## pseudobrookite-type MgTi2O5, ε_biax = -2% in the (100) plane
SCAN results
remark: doubtful
hole eff. mass (directional harmonic avg.): 1.010 mₑ

## BaZrSe3 (Pnma)
PET-OMAD-S (machine-learned potential) results
Hill shear modulus: 25.99 GPa
Young's modulus (Voigt–Reuss–Hill average): 65.72 GPa
VRH Poisson's ratio: 0.264
polycrystalline longitudinal sound velocity: 3.736 km/s
speed of sound (shear waves, polycrystal): 2.114 km/s
Debye temperature from elastic constants: 234.5 K